Calculated properties

Ga6LaCa2 (space group P6/mmm, no. 191)
functional: DFT (r2SCAN)
mean atomic volume: 23.3 Å³/atom

Ga4Ti3Hf9N2 (space group I4mm, no. 107)
functional: DFT (r2SCAN)
mean atomic volume: 17.3 Å³/atom